| formula | system | theory | remark | shortest Si–Ni bond length [Å] | d_max(Si–Ni) [Å] | bond length d(Si-Si) [Å] | bond length between surface Si and adsorbate S [Å] |
|---|---|---|---|---|---|---|---|
| bare (010) surface of NiSi (space group Pnma, b < a and b < c) | surface Si atom (bonded to 4 Ni and Si, and to S of the adsorbate; level with the adsorbate-free surface's top heavy atom; one of 2 alike) beside adsorbed atomic S, adsorption density 0.89 nm⁻² | r2SCAN+rVV10 | the thin slab distorts; the surface is metastable, as it has a lower form; a bond of the surface opens | 2.27 | 2.39 | 2.55 | 2.24 |